At the HSE06 on r2SCAN geometries level, an O atom (bonded to 3 Ga; 3.03 Å from the defect) at an O vacancy (charge 0; the missing O was bonded to 3 In; nearest metals In at 1.7 Å, In at 2.1 Å, In at 2.4 Å, Ga at 2.9 Å and Ga at 3.5 Å) in a-InGaZnO$_4$ obtained at a quenching rate of 3 K ps⁻¹ (remark: such values missed their lab check; a learned potential made the glass) shows a quadrupole coupling C_Q of ¹⁷O of 5.36 MHz.